Computed values

PET-OMat-S (machine-learned potential) predicts that Ag4ScZn3 (Im-3m, no. 229) has an atomic volume of 17.4 Å³/atom.

DFT (PBE) gives Bi2CoTi4 (I4/mcm, no. 140) a net magnetization of 0.00 μ_B/atom.